Simulation summary

Cu2Se [Fm-3m], on the lattice of Cu2S
functional: DFT (PBE)
shear modulus (Hill average): 6.52 GPa
Young's modulus (Hill average): 19.28 GPa
elastic constant C11: 156.8 GPa
elastic constant C12: 153.2 GPa
elastic constant C44: 14.15 GPa

CdS [P63mc], on the lattice of CdSe
functional: DFT (PBEsol)
shear modulus (Hill average): 19.38 GPa
Young's modulus (Hill average): 48.34 GPa
elastic constant C11: 59.49 GPa
elastic constant C12: 20.90 GPa
elastic constant C13: 15.27 GPa
measured: unstrained CdS (P63mc): shear modulus = 15 GPa, Young's modulus = 42 GPa, C11 = 85.6 GPa, C12 = 53.2 GPa; unstrained CdS (hexagonal, P63mc): C13 = 46.2 GPa (single crystal, constant electric field)

zinc-blende Si0.5Ge0.5
functional: DFT (PBEsol)
shear modulus (Hill average): 57.49 GPa
Young's modulus (Hill average): 139.4 GPa
elastic constant C11: 138.0 GPa
elastic constant C12: 52.15 GPa
elastic constant C44: 69.90 GPa

scheelite-type TlTcO4
functional: SevenNet-0 (machine-learned potential)
shear modulus (Hill average): 4.20 GPa
Young's modulus (Hill average): 11.80 GPa
elastic constant C11: 27.32 GPa
elastic constant C12: 21.87 GPa
elastic constant C13: 16.68 GPa
elastic constant C33: 23.45 GPa

Fe3CoNi8 [Pmmm]
functional: MACE-MPA-0 (machine-learned potential)
shear modulus (Hill average): 101.7 GPa
Young's modulus (Hill average): 262.0 GPa
Poisson's ratio (Hill average): 0.288
longitudinal speed of sound in a polycrystal: 6.300 km/s
transverse speed of sound in a polycrystal: 3.436 km/s
elastic Debye temperature: 510.2 K

LiTiWO5 [Amm2]
functional: CHGNet 0.3.0 (machine-learned potential)
shear modulus (Hill average): 27.27 GPa
Young's modulus (Hill average): 73.54 GPa
Poisson's ratio (Hill average): 0.348
longitudinal speed of sound in a polycrystal: 4.632 km/s
transverse speed of sound in a polycrystal: 2.235 km/s
elastic Debye temperature: 325.6 K

ordered MgS0.8Se0.2 [R3m]
functional: PET-MAD-S 1.6 (machine-learned potential)
shear modulus (Hill average): 19.88 GPa
Young's modulus (Hill average): 53.27 GPa
elastic constant C11: 84.78 GPa
elastic constant C12: 45.54 GPa
elastic constant C13: 36.32 GPa
elastic constant C33: 92.55 GPa

Pt3NiSi4 [P2_1/m]
functional: PET-OMat-S (machine-learned potential)
shear modulus (Hill average): 62.59 GPa
Young's modulus (Hill average): 167.3 GPa